Cd1 N1 Zr2 in Cmcm; rev-vdW-DF2; near-Fermi-level density of states (DOS, window half-width ≈ 0.2 eV): 0.539 states/eV per atom
Au1 O2 Sc1 in R-3m; PBEsol+U; K0: 150 GPa
C₁₀H₈ClP₃ in P-1; HSE06+D3(BJ); calculated E_gap: 2.57 eV
Cu1 La2 N3 in Immm, -1.2% isotropic strain within the (100) plane; DFT-HSE06; net magnetization: 0.03 μB per atom
As5 Ga3 In2 in Imm2, +2% isotropic strain within the (001) plane; GW (G₀W₀@HSE06); calculated minimum direct band gap: 0.750 eV [measured: Ga0.6In0.4As (alloy, F-43m): band gap 0.9 eV (polycrystal, direct, n-type, extrapolated to 0 K, optical absorption)]
O4 Ti1 V1 in Pmc2₁; MACE-MPA-0 (machine-learned potential) (remark: without LO-TO splitting); highest Γ-point phonon frequency: 691 cm^-1
La2 O6 Sc1 Y1 in P-6m2, under uniaxial strain of -2% in the [0001] direction; DFT-PBEsol; calculated E_gap: 1.60 eV
Au2 K1 P1 in I-42d, -1.5% isotropic strain within the (001) plane; MACE-MPA-0 (machine-learned potential) (remark: doubtful); V/N: 31.0 Å^3/atom
C20H16Br2 in P-1, +1.6% biaxial strain in the (001) plane, other dimensions held; r2SCAN+rVV10; calculated E_gap: 3.26 eV
TiNbMo5 in Fmm2, -0.5% uniaxial strain along [010]; DFT-r2SCAN; near-Fermi-level density of states (DOS, window half-width ≈ 0.2 eV): 0.800 states/eV per atom; E(ε) − E(0): 0.322 meV atom⁻¹; σ_uniaxial (tensile > 0): -1.184 GPa
Ag2 Ba1 S3 Se1 Si1 in Cmc2₁; vdW-DF-C09; electron band mass: 0.20 m_0
Al4 Au1 Cu1 Hf6 in I4/mmm; optB88-vdW; near-Fermi-level density of states (DOS, window half-width ≈ 0.4 eV): 0.704 states/eV per atom
Mg2Ge in Pnma, +1.6% biaxial strain in the (001) plane, other dimensions held; DFT-HSE06; near-Fermi-level density of states (DOS, window half-width ≈ 0.4 eV): 0.131 states/eV per atom
Co1 Cu1 Ti4 in P4/mmm, -0.5% isotropic strain within the (110) plane; DFT-PBEsol; lattice parameter along the a axis: 2.927 angstrom; c: 9.971 angstrom; crystallographic density Dx: 6.101 g/cc; mean NN distance: 2.597 angstrom; d_min(Co–first shell): 2.535 angstrom; maximum first-shell bond length around cobalt: 2.552 angstrom
As1 P1 Ta1 in P2/c, under uniaxial strain of +1.6% in the [010] direction; DFT-r2SCAN; E(ε) − E(0): 3.080 meV atom⁻¹; σ_uniaxial (tensile > 0): 3.675 GPa
CdSnO2 in Imma; HSE06+D3; lattice parameter along the a axis: 5.502 angstrom; lattice parameter b: 5.798 angstrom; c: 8.710 angstrom; crystallographic density Dx: 6.290 g/cc; mean NN distance: 2.186 angstrom
Nb2GaC MAX phase in P63/mmc, -0.5% uniaxial strain along [0001]; DFT-HSE06; near-Fermi-level density of states (DOS, window half-width ≈ 0.2 eV): 0.344 states/eV per atom; E(ε) − E(0): 0.327 meV atom⁻¹; σ_uniaxial (tensile > 0): -1.034 GPa
Co2 Fe9 Mn1 in P4/mmm; DFT-HSE06 (remark: doubtful: the cell isn't fully relaxed); near-Fermi-level density of states (DOS, window half-width ≈ 0.4 eV): 0.464 states/eV per atom; DOS spin polarization near EF: -47.97 %; maximum spin magnetic moment on a single atom: 3.741 Bohr magnetons
B2 O6 Pd1 Si1 in R-3; CHGNet 0.3.0 (machine-learned potential); elastic tensor component C44: 18.62 GPa; VRH Poisson's ratio: 0.385; polycrystalline longitudinal sound velocity: 6.932 km/s; S-wave velocity of the polycrystalline material: 3.003 km/s; Debye characteristic temperature from elastic data: 483.8 K
Fe2 Mn1 Pd5 Pt2 in P4mm; WC; net magnetization: 1.15 μB per atom
La3 Ru1 Sn1 in Pm-3m; AM05; near-Fermi-level density of states (DOS, window half-width ≈ 0.2 eV): 0.594 states/eV per atom
Ga1 N6 Sc5 in P4/mmm; TPSS (remark: doubtful: the gap is so narrow that the bands may be crossed or inverted); calculated minimum direct band gap: 0.135 eV
SnY4S7 in P-3m1, at 0.5 GPa; r2SCAN+rVV10; lattice parameter along the a axis: 4.008 angstrom; c: 21.47 angstrom; crystallographic density Dx: 3.885 g/cc; mean NN distance: 2.710 angstrom; d_min(S–first shell): 2.614 angstrom; maximum first-shell bond length around sulfur: 2.917 angstrom
Cd12 Gd3 La1 in P-6m2; DFT-PBEsol; lattice parameter along the a axis: 6.632 angstrom; c: 9.817 angstrom; crystallographic density Dx: 8.701 g/cc; mean NN distance: 3.074 angstrom
Ca3Ga3Si2TaO14 in P321; DFT-HSE06; formation enthalpy: -2.80 eV per atom
Al1 Y1 Zn1 in P6₃/mmc, -1.2% isotropic strain within the (0001) plane; DFT-r2SCAN (remark: doubtful: the average over energy may be far from the value at the Fermi level itself, and can even change the other way); near-Fermi-level density of states (DOS, window half-width ≈ 0.2 eV): 0.495 states/eV per atom
Pb7 S3 Se3 Te1 in R3m, +2% isotropic strain within the (0001) plane; DFT-r2SCAN; calculated E_gap: 0.53 eV
RbScGaF7 in Amm2; DD-r2SCANH; calculated minimum direct band gap: 10.28 eV
Hf2 Pt2 S3 Se5 in P3m1; DFT (LDA) (remark: doubtful: it includes the strain energy of another functional's geometry); formation enthalpy: -0.97 eV per atom
Ag2 Cl6 Li1 P1 in R3, -2% isotropic strain within the (0001) plane; HSE06+D3; lattice parameter along the a axis: 6.988 angstrom; c: 23.21 angstrom; crystallographic density Dx: 2.366 g/cc; mean NN distance: 2.189 angstrom; d_min(Cl–first shell): 2.021 angstrom; maximum first-shell bond length around chlorine: 2.563 angstrom
Ir2 Ni1 in P-3m1, -0.75% isotropic strain within the (11-20) plane; DFT-PBEsol; V/N: 12.9 Å^3/atom
O3 Sn1 Zr1 in P4mm, under uniaxial strain of +0.5% in the [110] direction; DFT-PBEsol; harmonic average of the effective mass of holes over crystal directions: 0.501 m_0